Computed values

Crystal, Symmetry, Method, Remark, Formation energy [eV/atom]
Ta2Nb2WC5, "R-3m, No. 166", PW91, doubtful: it includes the strain energy of another functional's geometry, -0.46